First-principles data

compound; system; theory; remark; result
As on the Ga site near the interface of Al2O3 on As-terminated GaAs(001); interface 2 (lower, As-terminated GaAs (001) vs Al2O3), 8.1 Å into GaAs, site with 4 As bonds; hybrid DFT (HSE06); "one site in one model; this method missed its lab check"; "ET,vert(+1→0) − EV(GaAs) 0.81 eV; E_rel (q: +1 → 0, after the vertical transition) 0.13 eV; ET,vert(0→+1) − EV(GaAs) 0.55 eV; E_rel (q: 0 → +1, after the vertical transition) 0.13 eV; ΔQ (+1/0) 2.0 amu^½ Å"
near-interface P vacancy in a pseudomorphic In0.5Ga0.5P/GaAs(001) heterostructure; at a depth of 6.3 Å in the In0.5Ga0.5P from interface 1, with 2 Ga + 2 In as nearest neighbors; hybrid DFT (HSE06); "one site in one model; one charge is only metastable; includes a wider rearrangement of the stack; this method missed its lab check; includes rebonding"; "ET,vert(-2→-3) − EV(GaAs) 1.58 eV; E_rel (q: -2 → -3, after the vertical transition) 0.25 eV; ET,vert(-3→-2) − EV(GaAs) 1.08 eV; E_rel (q: -3 → -2, after the vertical transition) 0.25 eV; ΔQ (-2/-3) 4.9 amu^½ Å"